Computed values

LaLi3I6 (#5) was studied in r2SCAN+rVV10, where its La-site V_zz equals 1.98 ×10²¹ V/m², its η of the EFG at La equals 0.25, its unsigned quadrupole coupling constant (QCC) of La equals 9.86 MHz and its max. NQR freq. (La) equals 2.10 MHz.
InGeWO6 (#102) was studied in r2SCAN+U, where its In-site V_zz equals 7.35 ×10²¹ V/m², its η of the EFG at In equals 0.99, its unsigned quadrupole coupling constant (QCC) of In equals 137 MHz, its max. NQR freq. (In) equals 21.0 MHz, its Ge-site V_zz equals -4.58 ×10²¹ V/m² and its η of the EFG at Ge equals 0.84.
W2MoMn5B2 (P4/mbm) was studied in r²SCAN, where its W-site V_zz equals 7.19 ×10²¹ V/m², its η of the EFG at W equals 0.33, its Mo-site V_zz equals -6.51 ×10²¹ V/m², its η of the EFG at Mo equals 0.05, its unsigned quadrupole coupling constant (QCC) of Mo equals 3.46 MHz and its max. NQR freq. (Mo) equals 1.04 MHz.
SrCuAgAs2 (P4/nmm) was studied in r²SCAN, where its Sr-site V_zz equals 1.58 ×10²¹ V/m², its η of the EFG at Sr equals 0.00, its unsigned quadrupole coupling constant (QCC) of Sr equals 11.7 MHz, its max. NQR freq. (Sr) equals 1.94 MHz, its Cu-site V_zz equals 0.82 ×10²¹ V/m² and its η of the EFG at Cu equals 0.00.
Zr5Ge3 (#193) was studied in r²SCAN, where its Ge-site V_zz equals 7.06 ×10²¹ V/m², its η of the EFG at Ge equals 0.69, its unsigned quadrupole coupling constant (QCC) of Ge equals 33.5 MHz and its max. NQR freq. (Ge) equals 5.35 MHz.
Co4Fe5Ge (#12) was studied in r²SCAN, where its Ge-site V_zz equals -2.57 ×10²¹ V/m², its η of the EFG at Ge equals 0.52, its unsigned quadrupole coupling constant (QCC) of Ge equals 12.2 MHz and its max. NQR freq. (Ge) equals 1.98 MHz.
Within r²SCAN, GaCu6Si (#25) is found to have a Ga-site V_zz of 0.98 ×10²¹ V/m², a η of the EFG at Ga of 0.48, an unsigned quadrupole coupling constant (QCC) of Ga of 4.06 MHz, a max. NQR freq. (Ga) of 2.11 MHz, a Si-site V_zz of -0.93 ×10²¹ V/m² and a η of the EFG at Si of 0.25.
C2H9MnNO7P2 (Cc) was studied in r2SCAN+U+rVV10, where its N-site V_zz equals -3.03 ×10²¹ V/m², its η of the EFG at N equals 0.85, its unsigned quadrupole coupling constant (QCC) of N equals 1.50 MHz, its max. NQR freq. (N) equals 1.44 MHz, its Mn-site V_zz equals -2.66 ×10²¹ V/m² and its η of the EFG at Mn equals 0.73.
Within r²SCAN, CuAg2Zn5 (I4/mmm) is found to have a Cu-site V_zz of 0.82 ×10²¹ V/m², a η of the EFG at Cu of 0.00, an unsigned quadrupole coupling constant (QCC) of Cu of 4.37 MHz, a max. NQR freq. (Cu) of 2.18 MHz, an Ag-site V_zz of 2.66 ×10²¹ V/m² and a η of the EFG at Ag of 0.00.
Within r²SCAN, AlRh4MgSc2 (#123) is found to have an Al-site V_zz of -0.09 ×10²¹ V/m², a η of the EFG at Al of 0.00, an unsigned quadrupole coupling constant (QCC) of Al of 0.321 MHz and a max. NQR freq. (Al) of 0.096 MHz.
Within r²SCAN, GaZn2Rh3 (#164) is found to have a Ga-site V_zz of -0.26 ×10²¹ V/m², a η of the EFG at Ga of 0.00, an unsigned quadrupole coupling constant (QCC) of Ga of 1.07 MHz and a max. NQR freq. (Ga) of 0.534 MHz.
Ru5Cr (#8) was studied in r²SCAN, where its Cr-site V_zz equals -0.76 ×10²¹ V/m², its η of the EFG at Cr equals 0.68, its unsigned quadrupole coupling constant (QCC) of Cr equals 2.75 MHz and its max. NQR freq. (Cr) equals 1.48 MHz.
Within r²SCAN, PtIrCa6Sr2 (#225) is found to have a Pt-site V_zz of 0.00 ×10²¹ V/m².
InTiRu2 (#123) was studied in r²SCAN, where its Ru-site V_zz equals -2.34 ×10²¹ V/m², its η of the EFG at Ru equals 0.00, its unsigned quadrupole coupling constant (QCC) of Ru equals 26.0 MHz, its max. NQR freq. (Ru) equals 7.80 MHz, its Ti-site V_zz equals 1.84 ×10²¹ V/m² and its η of the EFG at Ti equals 0.00.
Within r2SCAN+rVV10, TiCe3Rb3Te8 (#166) is found to have a Rb-site V_zz of -3.63 ×10²¹ V/m², a η of the EFG at Rb of 0.05, an unsigned quadrupole coupling constant (QCC) of Rb of 11.7 MHz, a max. NQR freq. (Rb) of 5.86 MHz, a Ti-site V_zz of -0.42 ×10²¹ V/m² and a η of the EFG at Ti of 0.01.
Within r²SCAN, AlMoV2 (#123) is found to have a V-site V_zz of -3.19 ×10²¹ V/m², a η of the EFG at V of 0.42, an unsigned quadrupole coupling constant (QCC) of V of 4.01 MHz, a max. NQR freq. (V) of 0.844 MHz, a Mo-site V_zz of -3.34 ×10²¹ V/m² and a η of the EFG at Mo of 0.00.